crystal & case & method & remark & result \\
\hline
B in an interstitial site at the commensurate B20 CoSi(001)/TiN(111) interface with Ti termination on the TiN side & one solute atom per 1.15 nm², matched at 6:15 surface cells, rotated by 0°, TiN strained by 1.5% and -2.4% & r2SCAN & not checked against measurements; an idealized interface, with no sites tried inside the TiN; the host has moments that may be an artifact; the interface was relaxed in a higher electronic state; the conductor would break within itself first & free surface segregation energy, bulk CoSi interstitial site → TiN fracture surface (negative when surface-bound) -2.25 eV \\
interstitial N at the coincidence interface of B20 CoSi(001) with Ru(0001) & one solute atom per 0.96 nm², matched at 5:15 surface cells, rotated by 11.6°, Ru strained by 2.5% and -1.4% & r2SCAN & not checked against measurements; an idealized interface, with no sites tried inside the Ru; the host has moments that may be an artifact; the interface was relaxed in a higher electronic state; the conductor would break within itself first & ΔE$_{FS}$ of an interstitial solute, bulk CoSi site to CoSi fracture surface (negative if bound) -3.17 eV \\
interstitial O at the coincidence interface of B20 CoSi(001) with Ti(0001) & one solute atom per 1.15 nm², matched at 6:15 surface cells, rotated by 0°, Ti strained by 3.4% and -0.5% & r2SCAN & not checked against measurements; an idealized interface, with no sites tried inside the Ti; the partner has distorted; may not be fully relaxed; the host has moments that may be an artifact; the interface was relaxed in a higher electronic state; the conductor would break within itself first & free-surface segregation energy from an interstitial site in bulk CoSi (negative if bound) (solute on the Ti fracture surface) -7.17 eV \\
interstitial O at the coincidence interface of B20 CoSi(001) with bcc Ta(110) & one solute atom per 1.15 nm², matched at 6:15 surface cells, rotated by 1°, Ta strained by 2.7% and -3.2% & r2SCAN & not checked against measurements; an idealized interface, with no sites tried inside the Ta; may not be fully relaxed; the host has moments that may be an artifact; the interface was relaxed in a higher electronic state; the conductor would break within itself first & free-surface segregation energy from an interstitial site in bulk CoSi (negative if bound) (solute on the Ta fracture surface) -6.39 eV \\